Computed values

Calculations on a neutral sulfur-site vacancy in MgHgCd2S4 (I-42m, tetragonal) (S-rich) with HSE06 yield an energy of formation of 2.58 eV.
Measurements on Mo3Os (Pm-3n) find a band gap of 0 eV (A15, a metal, no gap). With r2SCAN+rVV10, we obtain for Cr3Si-type Mo3Os a computed VBM–CBM gap of 0.00 eV.